DFT results

With HSE06 hybrid DFT, we obtain for Ag$_2$TeS$_3$ (Cc) a computed E$_g$ (direct) of 1.95 eV.
Calculations on V$_3$Ba$_2$O$_9$ (P2$_1$) with r2SCAN+U+rVV10 yield a largest site-resolved magnetic moment of 0.71 μ_B, a J$_s$ of 0.00 T and a magnetic energy difference ΔE = E$_{other}$ − E$_{FM}$ (lowest-energy other order) of -2 meV per magnetic atom.
With r2SCAN meta-GGA, we obtain for CuCo$_4$Ti$_3$ (R$\bar{3}$m) a G of 80 GPa and an elastic modulus (E) of 207 GPa.
Calculations on CuPtY (Cmcm) with r2SCAN+rVV10 yield a magnetization M of 0.00 Bohr magnetons per atom.